Simulation summary

Calculations on sodium substituting for silicon in sinoite (Si$_{2}$ON$_{2}$) with DFT-HSE06 (remark: this charge state isn't settled) yield a magnitude of the Na displacement from its lattice site for defect charge -1 of 2.27 Å.